{"formula": "H-terminated Si(100)-(2×1), one H per surface dimer atom", "case": "reaction Ru(C6H6)(chd) → RuC12H14(H)* (in which its Ru-C bond parts, with what it took from the surface in brackets; Ru(C6H6)(chd) = (benzene)(1,3-cyclohexadiene)ruthenium), surface cell area 1.18 nm², p = 10 Pa", "xc": "transition-state theory on r²SCAN+rVV10", "remark": "this method missed its lab check on sticking probabilities; a lower path may exist; with estimated vibrations", "log10 of the prefactor of the reaction from the adsorbed state in s⁻¹ (250 °C)": 13.2, "log10 of the rate constant of the reaction from the adsorbed state in s⁻¹ (250 °C)": 0.4}